Simulation summary

Within DFT-r2SCAN, Sr₂AgHgBi₂ in P3m1 is found to have a mean density of states in a window of roughly ±0.4 eV centred on EF of 0.221 states/eV per atom.
TaNb₃Co₄P₄ in Pm (external pressure of 9 GPa) was studied in DFT-r2SCAN, where its mean density of states in a window of roughly ±0.4 eV centred on EF equals 0.652 states/eV per atom.
Within DFT-PBEsol, Ba3MoN3 in Cmcm is found to have a mean density of states in a window of roughly ±0.4 eV centred on EF of 0.400 states/eV per atom.
Within GFN1-xTB (tight binding), Magnéli phase Ti₉O₁₇ (biaxial ε∥ = +2%, (010) plane) is found to have a mean density of states in a window of roughly ±0.4 eV centred on EF of 0.915 states/eV per atom, an energy relative to the unstrained structure of 5.934 meV per atom and a mean in-plane stress σ∥ (positive = tensile) of 4.760 GPa.
Ti5Mo3C2N2 in C2 (+4.5% shear strain between [100] and [010]) was studied in DFT-r2SCAN, where its mean density of states in a window of roughly ±0.4 eV centred on EF equals 0.568 states/eV per atom, its energy relative to the unstrained structure equals 6.694 meV per atom and its stress in shear equals 4.239 GPa.
Cu₄SnGeTe₆ in Cm was studied in BEEF-vdW, where its mean density of states in a window of roughly ±0.4 eV centred on EF equals 0.228 states/eV per atom.
Sr₂Mg₂ZnGa₃Si₄ in Cm was studied in DFT-r2SCAN, where its mean density of states in a window of roughly ±0.4 eV centred on EF equals 0.212 states/eV per atom.
Within TM, CsRbAg₂Br₆ in I4̄m2 is found to have a mean density of states in a window of roughly ±0.4 eV centred on EF of 0.254 states/eV per atom.
4Hb-TaS2 in P63/mmc was studied in DFT (LDA), where its mean density of states in a window of roughly ±0.4 eV centred on EF equals 0.505 states/eV per atom.
TaNbSi₂P₂ in Pm (constrained to the TaNbAs₂P₂ lattice) was studied in DFT-r2SCAN (remark: doubtful: a control may not isolate what it is meant to, or may not be quite as described), where its mean density of states in a window of roughly ±0.4 eV centred on EF equals 0.465 states/eV per atom.
Within DFT-r2SCAN, CaAg2Se4 in I41/a (at 3 GPa) is found to have a mean density of states in a window of roughly ±0.4 eV centred on EF of 0.297 states/eV per atom.
Ba₅SrLa₂Cd₈ in I4/mmm was studied in DFT-r2SCAN, where its mean density of states in a window of roughly ±0.4 eV centred on EF equals 0.828 states/eV per atom.
Within HSE06+D3(BJ), TaW₃S₄Se₄ in Imm2 (biaxial ε∥ = -1.6%, (010) plane) is found to have a mean density of states in a window of roughly ±0.4 eV centred on EF of 0.219 states/eV per atom, an energy relative to the unstrained structure of 8.843 meV per atom and a mean in-plane stress σ∥ (positive = tensile) of -5.022 GPa.
Within DFT (LDA), InNi8CuSn2 in P3m1 is found to have a mean density of states in a window of roughly ±0.4 eV centred on EF of 0.871 states/eV per atom.
Pt₂NiAgCo₈ in P2/m (uniaxial strain ε = +2% along [010]) was studied in HISS, where its mean density of states in a window of roughly ±0.4 eV centred on EF equals 0.247 states/eV per atom, its spin polarisation near the Fermi level equals -30.52 % and its max. atomic spin moment ms equals 2.413 Bohr magnetons.
Within SCAN, Y₆AsP₄Bi in C2/m is found to have a mean density of states in a window of roughly ±0.4 eV centred on EF of 0.116 states/eV per atom.